Calculated properties

TiBaP2O8 (P-3m1) was studied in r2SCAN+D3(BJ)-ATM, where its cell volume per atom equals 14.0 Å³ per atom.
defect stannite ZnGa2Se4 (I-42m) was studied in HISS+SOC, where its cell volume per atom equals 23.8 Å³ per atom.